KCu2S2 (I4/mmm), wavelength: 1064, thickness: 10 by PBEsol -> CIELAB red–green component -19, b* value 20, C* value in CIELAB colour space 28, flat-surface solar absorptance 69 %, visible light transmission (VLT) at 10 nm film thickness 70 %, hyperbolic window width ΔE 0.16 eV